crystal  space group  case  theory  distance between Na and its nearest neighbor As in the 0 charge state [Å]  displacement of Na from the lattice site in charge state 0 [Å]  distance between Na and its nearest neighbor As in the -1 charge state [Å]  displacement of Na from the lattice site in charge state -1 [Å]
cubic ordered Ga0.875Al0.125As  No. 216  Na substituting for Al (Na_Al), alloy with ordered site occupancies  r2SCAN  2.64  0.47  2.62  0.48